With HISS, we obtain for a neutral Cd monovacancy (V_{Cd}) (site 1 of 2) in Cd₂Zn₂S₃Se (space group R3m, No. 160) (32 atoms per supercell) a computed widest gap near the Fermi level of 2.188 eV, a computed gap between filled and empty levels of 0.000 eV, a net spin moment of the cell of 2 μB and a largest spin moment on one atom of 0.392 μB.
With optPBE-vdW, we obtain for the (10-10) surface of NpIrSn (space group P-62m) (19.0 Å film) a density of states within about 0.2 eV of the Fermi level of 1.840 states/eV per atom, a spin polarisation near the Fermi level of 76.74 % and a largest spin moment on one atom of 3.714 μB.
Calculations on the (110) surface of Hf4TiN5 (space group I4/m) (19.9 Å film) with PBEsol yield a density of states within about 0.2 eV of the Fermi level of 0.413 states/eV per atom.
With PBEsol, we obtain for the (100) surface of SrMnSb2 (space group P4/nmm) (6.5 Å film) (remark: not the ground state) a mean distance to the nearest neighbour of 2.857 Å, a distance between the film's outermost nuclei of 4.837 Å and a shortest distance between two atoms of 2.504 Å.
Calculations on Y2Pd5Cu5 (space group Pmmm) with PBEsol+DMFT yield a largest lasting moment of a d shell in the paramagnet of 0.000 μB and a largest instantaneous moment of a d shell of 0.634 μB.
Calculations on a Cu substitutional on Si (Cu_{Si}) in thortveitite-type Sc₂Si₂O₇ (with 25% copper) with PBEsol+U yield a net spin moment of the cell of 3 μB and a largest spin moment on one atom of 0.992 μB.
With vdW-DF, we obtain for the (11-20) surface of Ni₂SnSb (nickel tin antimonide) (space group P-6m2, No. 187) (thickness t = 7.8 Å) a work function of 4.45 eV.
With HSE06, we obtain for a neutral Ge monovacancy (V_{Ge}) (site 2 of 6) in Sn₂Si₅CGe₆ (space group P1, No. 1) (28-atom supercell, referenced to the pure elements) (remark: doubtful: it includes the strain energy of another functional's geometry) a defect formation energy of 1.70 eV.